Computed values

compound & symmetry & system & method & remark & result \\
\hline
ordered GeS0.5Se0.25Te0.25 & Pm, no. 6 & +2% (001) biaxial strain & rev-vdW-DF2 & - & b-axis lattice constant 3.926 angstrom; c lattice constant 10.87 angstrom; theoretical density 4.783 g/cm³; average nearest-neighbor distance ⟨dNN⟩ 2.501 angstrom; shortest bond length from Te to its first coordination sphere 2.743 angstrom; longest center-to-vertex distance in the Te coordination polyhedron 3.395 angstrom \\
Cu3AgO2 & Cmce, no. 64 & uniaxial strain ∥ [100]: +1% & PBEsol & doubtful & b-axis lattice constant 6.808 angstrom; c lattice constant 8.441 angstrom \\
MgSn3O4 & - & sheet & PBEsol & doubtful & b-axis lattice constant 7.481 angstrom \\
AlB2As3 & Fmm2, no. 42 & - & rev-vdW-DF2 & doubtful & b-axis lattice constant 7.686 angstrom \\